First-principles data

| Formula | Space group | Method | Remark | Highest-frequency Γ mode without LO–TO splitting [1/cm] |
|---|---|---|---|---|
| In₄SbP₃ | P4̄3m | DFT-LDA | without LO-TO splitting | 304 |